Simulation summary

Within LAK, CdN<sub>2</sub>W in #194 is found to have an electronic density of states near the Fermi level (within about 0.2 eV) of 0.106 states/eV per atom. Within MS2, PtRuScZr in #216 is found to have an electronic density of states near the Fermi level (within about 0.2 eV) of 0.731 states/eV per atom and an avg. Fermi velocity v<sub>F</sub> of 4.394 10⁵ m/s. Within DFT (r2SCAN), Au<sub>5</sub>Cu in #47 is found to have an electronic density of states near the Fermi level (within about 0.2 eV) of 0.265 states/eV per atom, a directionally averaged bare plasma frequency of 8.601 eV and a directionally averaged resistivity–mean free path product of 8.754 10⁻¹⁶ Ω m². Within TPSS, SeSn in #186 (on the lattice of GeSe) is found to have an electronic density of states near the Fermi level (within about 0.2 eV) of 0.323 states/eV per atom. Within DFT (r2SCAN), Ni<sub>3</sub>RuY<sub>4</sub> in #123 is found to have an electronic density of states near the Fermi level (within about 0.2 eV) of 0.525 states/eV per atom. Within DFT (r2SCAN), Cr<sub>3</sub>Ge in #223 (-1% biaxial strain in the (001) plane) is found to have an electronic density of states near the Fermi level (within about 0.2 eV) of 0.722 states/eV per atom, an E(ε) − E(0) of 4.042 meV atom⁻¹ and a mean in-plane stress (negative in compression) of -5.643 GPa. Cu2In3 in P-3m1 was studied in DFT (r2SCAN), where its electronic density of states near the Fermi level (within about 0.2 eV) equals 0.364 states/eV per atom. Within BLYP, CoZr<sub>2</sub> in #140 is found to have an electronic density of states near the Fermi level (within about 0.2 eV) of 1.194 states/eV per atom. Within AM05, CoCu<sub>2</sub>NPd in #123 (-4.5% biaxial strain in the (001) plane) is found to have an electronic density of states near the Fermi level (within about 0.2 eV) of 0.680 states/eV per atom, a spin polarization near the Fermi level of -63.26 %, a max. atomic spin moment m<sub>s</sub> of 1.323 μ_B and a mean in-plane stress (negative in compression) of -18.83 GPa. V3Mo3Au2 in R32 was studied in DFT (LDA) (remark: doubtful), where its electronic density of states near the Fermi level (within about 0.2 eV) equals 1.299 states/eV per atom. Nb4Pt in Fmmm was studied in vdW-DF2, where its electronic density of states near the Fermi level (within about 0.2 eV) equals 1.219 states/eV per atom. CuRu<sub>4</sub>Ti<sub>3</sub> in #47 was studied in DFT (LDA), where its electronic density of states near the Fermi level (within about 0.2 eV) equals 0.690 states/eV per atom. LaPb<sub>3</sub>Pt in #107 was studied in DFT (r2SCAN), where its electronic density of states near the Fermi level (within about 0.2 eV) equals 0.333 states/eV per atom. Al<sub>2</sub>MoPt in #123 (-2% biaxial strain in the (001) plane) was studied in rev-vdW-DF2, where its electronic density of states near the Fermi level (within about 0.2 eV) equals 0.750 states/eV per atom, its avg. Fermi velocity v<sub>F</sub> equals 3.022 10⁵ m/s, its E(ε) − E(0) equals 4.386 meV atom⁻¹ and its mean in-plane stress (negative in compression) equals -2.246 GPa. Ca<sub>3</sub>InO in #221 (at 2 GPa) was studied in hybrid DFT (HSE06), where its electronic density of states near the Fermi level (within about 0.2 eV) equals 0.533 states/eV per atom. Within DFT (r2SCAN), CGePb<sub>4</sub> in #8 is found to have an electronic density of states near the Fermi level (within about 0.2 eV) of 0.281 states/eV per atom. Within DFT (r2SCAN), tetragonal Pt<sub>2</sub>Si is found to have an electronic density of states near the Fermi level (within about 0.2 eV) of 0.237 states/eV per atom, an avg. Fermi velocity v<sub>F</sub> of 11.16 10⁵ m/s, a directionally averaged bare plasma frequency of 7.363 eV, an ab-plane unscreened plasma frequency of 6.166 eV, a Drude plasma energy ħω_p along the c axis of 9.306 eV and a directionally averaged resistivity–mean free path product of 11.01 10⁻¹⁶ Ω m². Within r2SCAN+rVV10, PtS<sub>2</sub>Se<sub>2</sub>Ti in #164 is found to have an electronic density of states near the Fermi level (within about 0.2 eV) of 0.138 states/eV per atom. La<sub>2</sub>MgNTl in #123 was studied in r2SCAN-L, where its electronic density of states near the Fermi level (within about 0.2 eV) equals 0.321 states/eV per atom. MoVZr in #74 was studied in BEEF-vdW, where its electronic density of states near the Fermi level (within about 0.2 eV) equals 1.141 states/eV per atom. Within DFT (PBEsol), Ir<sub>2</sub>PtTi<sub>3</sub> in #123 (-2.4% biaxial strain in the (001) plane) is found to have an electronic density of states near the Fermi level (within about 0.2 eV) of 1.001 states/eV per atom, an E(ε) − E(0) of 20.62 meV atom⁻¹ and a mean in-plane stress (negative in compression) of -9.004 GPa. Within DFT (r2SCAN), PdPtSi<sub>4</sub> in #123 is found to have an electronic density of states near the Fermi level (within about 0.2 eV) of 0.234 states/eV per atom. Within DFT (r2SCAN), Ag<sub>2</sub>LaLi<sub>4</sub> in #139 is found to have an electronic density of states near the Fermi level (within about 0.2 eV) of 0.575 states/eV per atom. MoS<sub>2</sub>Te<sub>2</sub>Ti in #156 (+1.5% shear strain between [11-20] and [0001]) was studied in rev-vdW-DF2, where its electronic density of states near the Fermi level (within about 0.2 eV) equals 0.382 states/eV per atom. LaYOs2Ge2Si4 in Amm2 was studied in hybrid DFT (HSE06), where its electronic density of states near the Fermi level (within about 0.2 eV) equals 0.308 states/eV per atom. Ta2WMoC4 in P3m1 was studied in WC, where its electronic density of states near the Fermi level (within about 0.2 eV) equals 0.630 states/eV per atom. ordered W<sub>0.25</sub>Mo<sub>0.75</sub>N in #25 was studied in optB88-vdW, where its electronic density of states near the Fermi level (within about 0.2 eV) equals 0.557 states/eV per atom. Within DFT (PBEsol), Al<sub>3</sub>Cu<sub>2</sub> in #164 (on the lattice of Ru2Al3) is found to have an electronic density of states near the Fermi level (within about 0.2 eV) of 0.299 states/eV per atom. Rh<sub>3</sub>Ti in #221 (+3% uniaxial strain along [001]) was studied in DFT (PBEsol), where its electronic density of states near the Fermi level (within about 0.2 eV) equals 0.937 states/eV per atom, its avg. Fermi velocity v<sub>F</sub> equals 4.024 10⁵ m/s, its E(ε) − E(0) equals 9.798 meV atom⁻¹ and its applied uniaxial stress (σ > 0 for tension) equals 7.518 GPa. S<sub>5</sub>Ta<sub>2</sub> in #65 was studied in DFT (PBEsol), where its electronic density of states near the Fermi level (within about 0.2 eV) equals 0.531 states/eV per atom, its G<sub>H</sub> equals 37.13 GPa, its Hill-averaged Young's modulus equals 96.67 GPa, its Poisson's ratio (Voigt–Reuss–Hill average) equals 0.302, its longitudinal wave velocity of the polycrystalline aggregate equals 5.014 km s⁻¹ and its transverse acoustic velocity v<sub>T</sub> in polycrystalline form equals 2.672 km s⁻¹. Within hybrid DFT (HSE06), Ta2IrPtCu2Al2 in P-4m2, no. 115 is found to have an electronic density of states near the Fermi level (within about 0.2 eV) of 0.338 states/eV per atom. Cu<sub>3</sub>Mn in #166 was studied in vdW-DF-C09 (remark: not the ground state), where its electronic density of states near the Fermi level (within about 0.2 eV) equals 0.642 states/eV per atom, its avg. Fermi velocity v<sub>F</sub> equals 3.677 10⁵ m/s, its spin polarization near the Fermi level equals -41.48 % and its max. atomic spin moment m<sub>s</sub> equals 3.486 μ_B.